Computed values

r2SCAN run on CdInON (010) (No. 29) finished: valence band maximum below the vacuum level = 5.22 eV
r2SCAN+rVV10 run on Al4(P2S6)3 (C2), (001) surface finished: valence band maximum below the vacuum level = 6.48 eV
r2SCAN run on Tl3HgBr5 (111) (No. 140) finished: valence band maximum below the vacuum level = 6.12 eV
r2SCAN run on TlYTe4 (001) (No. 125) finished: valence band maximum below the vacuum level = 3.42 eV
r2SCAN run on K3Mg2F7 (001) (No. 139) finished: valence band maximum below the vacuum level = 6.78 eV
r2SCAN+rVV10 run on Ba2TaN3 (010) (No. 15) finished: valence band maximum below the vacuum level = 2.26 eV
r2SCAN+rVV10 run on CaAg2Te2 (011) (No. 62) finished: valence band maximum below the vacuum level = 4.36 eV
r2SCAN run on SrMg3O4 (110) (No. 221) finished: valence band maximum below the vacuum level = 4.13 eV
r2SCAN run on Ca4GeN4 (001) (No. 14) finished: valence band maximum below the vacuum level = 2.30 eV
r2SCAN+rVV10 run on K2TeOF4 (Cmcm), (010) surface finished: valence band maximum below the vacuum level = 5.68 eV
r2SCAN run on K3BiTe3 (100) (No. 198) finished: valence band maximum below the vacuum level = 4.42 eV
r2SCAN run on zircon-type ScPO4 (I41/amd), (100) surface finished: valence band maximum below the vacuum level = 7.93 eV
r2SCAN+rVV10 run on Hg2CdTe2Se (010) (No. 44) finished: valence band maximum below the vacuum level = 5.33 eV
r2SCAN+rVV10 run on double perovskite Sr2ZnMoO6 (100) (No. 87) finished: valence band maximum below the vacuum level = 5.91 eV
r2SCAN+rVV10 run on Tl2CdSiTe4 (110) (No. 121) finished: valence band maximum below the vacuum level = 4.58 eV
r2SCAN run on HfTi3O8 (011) (No. 13) finished: valence band maximum below the vacuum level = 7.71 eV
r2SCAN+rVV10 run on BiIn2GaS6 (20-1) (No. 11) finished: valence band maximum below the vacuum level = 5.83 eV
r2SCAN+rVV10 run on Tl2ZnSnTe4 (I-42m), (110) surface finished: valence band maximum below the vacuum level = 4.53 eV
r2SCAN+rVV10 run on Na2Pb2S3 (0001) (No. 166) finished: valence band maximum below the vacuum level = 3.13 eV
r2SCAN+rVV10 run on Li2SnSiS4 (101) (No. 121) finished: valence band maximum below the vacuum level = 5.39 eV
r2SCAN+D4 run on orthorhombic Bi2Se3 (Pnma), (100) surface finished: valence band maximum below the vacuum level = 5.54 eV
r2SCAN run on Gd8Al7MoO24 (P-1), (20-3) surface finished: valence band maximum below the vacuum level = 4.41 eV
r2SCAN run on MnAlSiO5 (110) (No. 58) finished: valence band maximum below the vacuum level = 7.31 eV
r2SCAN run on SrLaInO4 (Pmc21), (110) surface finished: valence band maximum below the vacuum level = 4.25 eV
r2SCAN+rVV10 run on K6CdO4 (10-10) (No. 186) finished: valence band maximum below the vacuum level = 2.12 eV
r2SCAN run on ZnInGaO4 (11-20) (No. 160) finished: valence band maximum below the vacuum level = 6.26 eV
r2SCAN run on HgO2 (11-1) (No. 12) finished: valence band maximum below the vacuum level = 5.14 eV
r2SCAN run on Sc2GeTe4 (100) (No. 12) finished: valence band maximum below the vacuum level = 4.99 eV
r2SCAN+rVV10 run on roquesite (CuInS2), (110) slab finished: valence band maximum below the vacuum level = 5.22 eV; vs expt.: CuInS2 (I-42d): ionisation energy = 5.05 eV
r2SCAN run on Pr2O2Te (001) (No. 139) (remark: 4f levels left out) finished: valence band maximum below the vacuum level = 6.15 eV
r2SCAN+rVV10 run on CuGa3As2Se2 (001) (No. 115) finished: valence band maximum below the vacuum level = 5.80 eV
r2SCAN run on Rb2TaNiSe4 (001) (No. 70) finished: valence band maximum below the vacuum level = 3.85 eV